First-principles data

| Compound | Symmetry | Case | Theory | Remark | Result |
|---|---|---|---|---|---|
| Y2Ir3Si5 | Ibam | r2SCAN structure, axes c < a < b | r²SCAN + spin-orbit coupling + Boltzmann transport with a constant mean free path | the same calculation in r2SCAN missed its lab check | ordinary low-field Hall coefficient RH for B ∥ a at 295 K (negative for electrons) 7.18 ×10⁻¹⁰ m³/C; normal Hall coefficient at 295 K (low field along b, negative for n-type conduction) -3.02 ×10⁻¹⁰ m³/C; low-field ordinary Hall coefficient RH at 295 K for B ∥ c 1.64 ×10⁻¹⁰ m³/C; directionally averaged low-field Hall coefficient R0 at T = 295 K 1.93 ×10⁻¹⁰ m³/C |
| aqueous reaction HCl + [Si(OH)3(OAl(OH)3)]⁻ → Si(OH)4 + [AlCl(OH)3]⁻ | - | 1 M in pure H2O, no dissociation, no explicit solvent waters | ωB97M-V/SMD//B3LYP-D4 | checked against only a few measurements | reaction Gibbs energy ΔrG at 25 °C -27.8 kJ mol⁻¹; electronic reaction energy ΔE -20.7 kJ mol⁻¹ |
| a-In-Ga-O (cation ratio In:Ga = 1:5) | - | O atom (bonded to 1 In and 3 Ga; 3.48 Å from the defect) at interstitial H (charge -1; as a hydroxyl; nearest metals Ga at 2.5 Å, In at 2.6 Å, Ga at 2.7 Å, Ga at 3.0 Å and Ga at 3.1 Å) | LAK on r²SCAN geometries | such values missed their lab check; a learned potential made the glass; metals trap two of the electrons, and in HSE06 such forms are almost never as stable as charge +1 | ¹⁷O quadrupole coupling C_Q (eQV_zz/h) -2.59 MHz |
| a-Ga-Zn-O (cation ratio Ga:Zn = 1:1) | - | O atom (neighbours Ga at 1.93 Å (which has 3 O), Zn at 1.96 Å (3 O), Zn at 2.01 Å (4 O), Zn at 2.18 Å (6 O); 2.59 Å from the defect) at an O vacancy holding one H (charge 0; as H on metal; the missing O was bonded to 2 Ga and 2 Zn; nearest metals Ga at 1.8 Å, Ga at 1.8 Å, Zn at 2.3 Å, Zn at 2.3 Å and Zn at 3.5 Å) | HSE06 on r²SCAN geometries | a learned potential made the glass; this form is never the stable one in HSE06 | Ns↑ − Ns↓ in the atom's PAW sphere 0.008 electrons; α minus β p-electron population in the atom's PAW sphere 0.059 electrons |
| amorphous SiO₂ surface with an OH density of 4.1 nm⁻² | - | NH3 adsorbed on a full inhibitor layer of bis(dimethylamino)dimethylsilane (bound by SiMe2(NMe2)2 + H* → SiC4H12N* + C2H7N; 2.1 per nm²), supercell area 1.45 nm², p_gas = 10 Pa | transition-state theory on HSE06-D3(BJ)//r²SCAN+rVV10 | r2SCAN+rVV10 missed its lab check on layers' densities and losses; one patch of a glass that a learned potential made; the slab has a lower form | log10 of the fractional coverage of physisorbed or chemisorbed intact molecules in equilibrium with the gas at 250 °C, not counting reactions -8.6 |
| hexagonal lanthanum oxide | - | Y atom occupying a La lattice site, total spin moment of 1 μB in the +1 charge state and 0 μB in the 0 charge state | DD-r²SCAN | the host also self-traps holes; such values missed their lab check | vertical photoionization energy for hole emission from charge state +1 2.06 eV |
| amorphous InGaZnO4 with 6.9 OH per nm² | - | reaction O-H* + Si2Cl6 → O-Si(SiCl3)Cl2* + HCl (first ligand exchange; SiCl3 = trichlorosilyl), 1.16 nm² cell | RPBE//r²SCAN+rVV10 | not checked against measurements; a more strongly bound state lies off this path; one patch of a glass that a learned potential made | reactant adsorption energy (negative if bound) 0.74 eV |
| gaseous SnBr4⁺ | - | doublet, cation of: tin tetrabromide | ωB97X-D3(BJ) | - | E_ZPE 0.092 eV; min. harmonic vib. freq. 51 cm⁻¹; maximum harmonic vibrational wavenumber 343 cm⁻¹ |
| gaseous TaFCl4 | - | name: tetrachlorofluorotantalum | ωB97X-D3(BJ) | - | Hirshfeld atomic charge of Ta 0.67 e; Hirshfeld atomic charge of F -0.21 e; lowest Hirshfeld (stockholder) charge at any one chlorine centre -0.17 e; maximum Hirshfeld partial charge among the Cl atoms -0.10 e |
| SiClF_ads → SiF_ads + Cl_ads on silicon-terminated Mo₅Si₃(110) | - | - | optB88-vdW//rev-vdW-DF2 | the same calculation in rev-vdW-DF2 missed its lab check | energy barrier for the surface reaction from the adsorbed initial state 0.86 eV |
| In–P bond cleavage in InCl₂(H₂O)-PH₂ (a cluster model of InP) by HF in aqueous solution | - | extra explicit waters: 3, etchant: 1 M, path: new group binds to the metal first | PBE0-D3(BJ)/SMD//B3LYP-D4 | this method missed its lab check; the metal has fewer neighbors than in many solids, so may react far more easily than its film; the metal may hold too few waters; ωB97M-V's barriers on metals are below measured ones | effective activation Gibbs energy at 25 °C (maximum rise above the lowest preceding minimum, reactants included) 53.4 kJ mol⁻¹; log10 of the Eyring rate constant per bond (s⁻¹) at 25 °C and 1 M etchant 3.4 |
| gas-phase dissociative ionization e⁻ + W(O)Me2 → W(O)Me⁺ + CH3 + 2 e⁻ | - | - | r²SCAN-D4//ωB97X-D3(BJ) | not checked against measurements; a ground state's spin is unsure | 0 K thermochemical limit for the reaction 10.62 eV |
| substitutional fluorine impurity (F_O) in amorphous In₂O₃ | - | site mean | r2SCAN | a learned potential made the glass; not checked against measurements; some sites trap no further electrons; some of its traps are shallow in r2SCAN, and may ionise in a larger cell | (+/−) level's depth below the conduction band minimum -1.31 eV |
| elementary step SiF₂N(CH₃)₂* + * → N(CH₃)₂* + SiF₂* on Si-terminated Mo₃Si(110) | - | - | rev-vdW-DF2 | this method missed its lab check | energy barrier for the surface reaction from the adsorbed initial state 0.92 eV |
| monoclinic HfO2 | P21/c | interstitial Mo, charge +3, spin 1/2, about C1 symmetry, nucleus: Hf with 7 O at 2.04 to 2.25 Å, 3.87 Å from the atom with the most spin | PBEsol on HSE06 geometries | - | N↑ − N↓ in the atom's Voronoi cell 0.004 electrons |
| pristine Ru(0001) | - | reaction Ru(tmm)(CO)3 → C7H5O3Ru* + H* (by C-H scission; Ru(tmm)(CO)3 = tricarbonyl(trimethylenemethane)ruthenium) at a full inhibitor layer of C6H6 (bound by C6H6 → C6H6*; 2.5 per nm²), supercell area 1.57 nm², p_gas = 10 Pa | transition-state theory on r²SCAN+rVV10 | not checked against measurements; an inhibitor lifts off the surface, over an unknown barrier; from a constrained structure, not a true saddle; includes a rearrangement of the surface; the inhibitors move aside, over an unknown barrier; the top may be a constrained point on the way into the layer; with estimated vibrations | Arrhenius activation energy of the reaction from the adsorbed state at 250 °C 1.28 eV; log10 of the prefactor of the reaction from the adsorbed state in s⁻¹ at 250 °C 12.1; decadic logarithm of the rate coefficient in s⁻¹ for reaction out of the adsorbed state at 250 °C -0.3; log10 kr (reverse reaction, kr in s⁻¹) at 250 °C -19.1; log10 of the reaction probability at 250 °C -13.7 |
| O_i at the asymmetric Σ27 GB of fcc Cu, (1 -4 1)/(-11 -4 5), θ = 35.4° | - | MLIP stability rank 1/91 (rank 1 most stable), solute coverage 1.23 atoms/nm² | r2SCAN | not checked against measurements | solute energy relative to that at its most favourable site in bulk Cu (negative values indicate a segregation tendency) -1.31 eV |
| dissociation of adsorbed Si₂Cl₆ into 2 adsorbed SiCl₃ on the Si-terminated NbSi₂(10-12) surface | - | - | harmonic transition-state theory on r²SCAN+rVV10//rev-vdW-DF2 | the same calculation in rev-vdW-DF2 missed its lab check on barriers; the path may rise further; only an estimate, as no saddle converged | lg(k_fwd/s⁻¹) at 200 °C 8.7; lg(k_fwd/s⁻¹) at 300 °C 9.3; lg(k_fwd/s⁻¹) at 400 °C 9.7; log10 of the reverse rate coefficient in s⁻¹ per surface site at 300 °C, for unit coverages of the reacting species -1.0; log10 of the reaction probability per gas-surface collision at 300 °C -3.4 |
| rutile TiO2 with 2 La for Ti and 2 interstitial Li in 8 formula units | - | lowest arrangement found, stress-free, space group Ima2, the ideal rutile cell's axes a ≤ b | r²SCAN+rVV10 | not checked against measurements | a-axis length 4.869 Å; unit-cell edge length b 4.869 Å; lattice constant c 3.325 Å; unit-cell volume per formula unit (V/Z) 38.98 Å^3; maximum angular distortion of the unit cell from 90° 8.4 degrees |
| Ca₄Pd₄Si₃ | C2/c | crystal structure from r²SCAN, cell edges b, c, a in order of increasing length | r²SCAN + spin-orbit coupling | - | average Fermi velocity 4.11 ×10⁵ m/s |
| gas-phase dissociative electron attachment e⁻ + SiMe3(OMe) → SiMe3⁻ + OCH3 | - | - | CCSD(T)//ωB97X-D3(BJ) | not checked against measurements | 0 K thermochemical limit for the reaction 4.19 eV |
| gas-phase oxidative addition of NH₃ to Rh(CH₂CHCH₂)(CO)₂ to form RhH(CH₂CHCH₂)(NH₂)(CO)₂ | - | - | ωB97X-D3(BJ) | - | Hirshfeld atomic charge on rhodium in reactant 1 0.16 e; N–H bond length (reacting bond, second reactant) 1.01 Å; MBO(N–H) for the reacting bond in the second reactant 1.00; Hirshfeld atomic charge q(N) in the second reactant -0.33 e |
| Si-N cleavage reaction in the SiN_x wet etch by aqueous HCl (model cluster SiF₃-NHSiH₃) | - | associative route in 1 M pre-associated etchant with 3 extra explicit solvent waters | ωB97M-V/SMD//B3LYP-D4 | this method missed its lab check; ωB97M-V's Si-N barriers are far below those from measured etch rates | ΔG‡ component at 25 °C from the electronic energy in vacuum 144.6 kJ mol⁻¹; continuum solvation contribution to the Gibbs energy of activation at 25 °C -57.2 kJ mol⁻¹; zero-point energy contribution to the Gibbs free energy of activation at 25 °C -12.7 kJ mol⁻¹; thermal enthalpy contribution to the Gibbs free energy of activation at 25 °C 5.9 kJ mol⁻¹; entropic contribution (−TΔS‡) to the Gibbs free energy of activation at 25 °C -16.8 kJ mol⁻¹ |
| metathesis reaction IrCl₃ + Al(CH₃)₃ → Ir(CH₃)Cl₂ + Al(CH₃)₂Cl in the gas phase | - | - | PBE0-D3(BJ)//ωB97X-D3(BJ) | not checked against measurements; strong spin-orbit coupling is left out | enthalpy change of the reaction at 298 K -162.0 kJ mol⁻¹ |
| clean gold (111) surface | - | ordered monolayer of the thiol C10H5F17S (R-SH → RS* + ½ H2, R = 1H,1H,2H,2H-perfluorodecyl), grafting density 2.75 molecules/nm², 1 per simulation cell | r²SCAN+rVV10 on rev-vdW-DF2 geometries | not checked against measurements; without the metal adatoms that real thiolates bind; without the herringbone reconstruction | monolayer formation energy per molecule from the uncoated substrate and the vapor (negative values favorable) -1.57 eV |
| polar orthorhombic (Pca21) ZrO2 with Sm on 6.25% of the cation sites and compensating vacancies on 1.56% of the O sites | - | stress-free, one quasi-random Zr30Sm2O63 cell, lowest unconstrained path found for polarization reversal in 32 formula units | r²SCAN+rVV10 | 4f levels left out | V/N_cation at the transition state 34.44 Å^3; calculated bandgap energy (at the transition state) 3.99 eV |
| TiO₂ (anatase, 8 f.u.) with 2 of the Ti sites occupied by Al and 1 of the O sites vacant | - | stress-free P-1 structure, one SQS configuration, indexed on the ideal anatase cell with a ≤ b | PBEsol on r²SCAN+rVV10 geometries | not checked against measurements; the anatase cell is partly reconstructed | avg. Ti Born effective charge (BEC, aa component) 5.11 e; ⟨Z*bb⟩ of Ti 5.15 e; avg. Ti Born effective charge (BEC, cc component) 4.96 e; avg. Al Born effective charge (BEC, aa component) 3.39 e; ⟨Z*bb⟩ of Al 2.79 e; avg. Al Born effective charge (BEC, cc component) 3.63 e |
| copper dialuminide | I4/mcm | Sb atom occupying a Cu lattice site | r²SCAN + defect scattering theory | not checked against measurements | orientationally averaged specific residual resistivity (dilute limit) 4.47 μΩ cm per at.%; dρ_0,a/dc (c → 0) 4.76 μΩ cm per at.%; Δρ0,c per at.% in the dilute limit 3.90 μΩ cm per at.% |
| a single Cu adatom on Al(111) | - | - | PBEsol | the same calculation in r2SCAN+rVV10 missed its lab check on barriers | lowest hopping diffusion barrier 0.018 eV; E_exch, barrier for swapping with a top-layer atom 0.462 eV |
| N-doped amorphous In-Zn-O (one N_O, In:Zn = 1:1) | - | replacing O that was bonded to In at 2.08, 2.09, 2.26 and 2.33 Å, Fermi energy at the conduction band edge, with respect to ½N₂ and ½O₂ | r2SCAN | a learned potential made the glass; not checked against measurements, and a related check on crystals missed; a single hole may be bound too weakly; one site in one model | energy of formation for charge state 0 5.17 eV |
| molybdenum mononitride | Pnma | W diffusing by the vacancy mechanism, replacing molybdenum, paired with a molybdenum vacancy, with b < c < a | r2SCAN | - | net Bader charge of the W atom in the transition state 1.82 e; m_W at the TS 0.01 μB; transition-state relaxation volume -1.2 Å^3; closest W-N contact in the saddle-point configuration 2.07 Å; closest W-Mo contact in the saddle-point configuration 2.64 Å |
| two-atom system of uncharged Tc and Cs in free space | - | most stable electronic state found, E = 0 for the dissociated atoms | scalar-relativistic MP2 | not checked against measurements | E_int at R = 0.8 Å 659.1 eV; E_int at R = 0.9 Å 420.2 eV; E_int at R = 1 Å 274.3 eV; E_int at R = 1.1 Å 178.9 eV; E_int at R = 1.2 Å 118.2 eV; E_int at R = 1.3 Å 77.85 eV |